Computed values

DFT (r2SCAN) run on Bi2CuSbO6 (No. 14) finished: shear modulus G = 37.9 GPa, elastic modulus (E) = 97.5 GPa, Poisson's ratio (μ) = 0.28, volumetric mass density = 8.50 g cm⁻³, bulk modulus B = 58.7 GPa, universal anisotropy = 2.3
DFT (r2SCAN) run on LaYNi2P2 (No. 164) finished: shear modulus G = 58.8 GPa, elastic modulus (E) = 152 GPa, Poisson's ratio (μ) = 0.29, volumetric mass density = 6.29 g cm⁻³, bulk modulus B = 121 GPa, universal anisotropy = 0.13
r2SCAN+rVV10 run on Ti2NbS6 (No. 12) finished: shear modulus G = 22.2 GPa, elastic modulus (E) = 56.8 GPa, Poisson's ratio (μ) = 0.28, volumetric mass density = 3.54 g cm⁻³, bulk modulus B = 33.7 GPa, universal anisotropy = 13
DFT (r2SCAN) run on Y2PdPt3Ga4 (No. 115) finished: shear modulus G = 24.0 GPa, elastic modulus (E) = 68.0 GPa, Poisson's ratio (μ) = 0.42, volumetric mass density = 10.4 g cm⁻³, bulk modulus B = 134 GPa, universal anisotropy = 3.8